Calculated properties

optB88-vdW gives ScRh2Ga4 (R-3m) a calculated band gap of 0.00 eV.
SevenNet-0 (machine-learned potential) predicts that La3Pd4Cu4 (Immm, No. 71) has a volume of 19.8 Å³/atom.
DFT-PBEsol predicts that Ni3Au3Ga2 (Pmmm) has a formation energy of -0.20 eV/atom.
DFT-r2SCAN gives pyrite-type GeN2 (-0.5% (001) biaxial strain) a mean electron effective mass of 0.52 m_e.
TPSS predicts that Cu2CdSiSSe3 (Cm, No. 8) has a calculated band gap of 0.67 eV.
DFT (LDA) gives ordered In0.5Ga0.5N (P-3m1, No. 164) a formation energy of -0.18 eV/atom.
r²SCAN+D3(BJ) predicts that TlInCl6 (C2, No. 5) (-1.2% (001) biaxial strain) (remark: doubtful) has a hole mass (harmonic mean over directions) of 2.430 m_e.
DFT-r2SCAN gives ordered K1.5Na0.5AuSb (Pm, No. 6) a volume of 31.8 Å³/atom.
DFT-PBEsol predicts that ordered PbHgS0.5Te1.5 (P3m1, No. 156) has a volume of 36.2 Å³/atom.
DFT-PBEsol predicts that PdNi3Au3In3 (P3m1, No. 156) (-2.4% (0001) biaxial strain) has a density of states within about 0.2 eV of the Fermi level of 0.498 states/eV per atom, an energy relative to the unstrained cell of 15.23 meV/atom and a mean in-plane stress, positive in tension of -6.058 GPa.
DFT-HSE06 predicts that Cs2InH5 (P4/mmm, No. 123) has a calculated smallest direct gap of 2.905 eV and a hole mass (harmonic mean over directions) of 0.790 m_e.
DFT-HSE06 predicts that Ta4Pt5Pd (P4/mmm, No. 123) (ε_[100] = +3%, uniaxial) has a density of states within about 0.2 eV of the Fermi level of 0.545 states/eV per atom and a uniaxial stress, positive in tension of 9.495 GPa.
DFT-PBEsol gives Y2Co6Al3B (P-6m2, No. 187) (ε_[0001] = -1%, uniaxial) a mean transverse strain of 0.428 %.
TASK gives NaNCO (R3m, No. 160) (+2.4% (0001) biaxial strain) a calculated smallest direct gap of 7.538 eV.
DFT (LDA) gives MgCd5S5Se (P3m1) a volume of 24.3 Å³/atom.
DFT-HSE06 predicts that ordered Cs0.5Na0.5BiTi2O6 (Amm2, No. 38) (-1% (001) biaxial strain) has a calculated band gap of 4.16 eV.